With PBEsol ΔSCF on r2SCAN+rVV10 geometries, we obtain for a surface As atom (bonded to In, and to 2 O of the adsorbate; 0.5 Å above the adsorbate-free surface's top heavy atom) beside reacted O3 (split into O2 (on As and Ga) and O (on As and Ga)) on clean In0.5Ga0.5As(110) (coverage = 0.69/nm2) (remark: its lab check passed, but had no case like this; the alloy is an ordered stand-in; its calibration, in a metal, may not carry over; other products may be lower) an As 3d5/2 binding energy (referenced to the vacuum level of the adsorbate-free surface, calibrated to one measured line) of 47.32 eV.

Calculations on a surface As atom (bonded to 3 Ga, and to Mg of the adsorbate; 0.2 Å below the adsorbate-free surface's top heavy atom) beside intact adsorbed MgCp2 on bare GaAs(110) (coverage 0.74 per nm²) with HSE06 ΔSCF on r2SCAN+rVV10 geometries (remark: its lab check passed, but had no case like this; partly dissociated, with a bond stretched by over 18%; its calibration, in a metal, may not carry over) yield an As 3d5/2 binding energy (referenced to the vacuum level of the adsorbate-free surface, calibrated to one measured line) of 45.56 eV.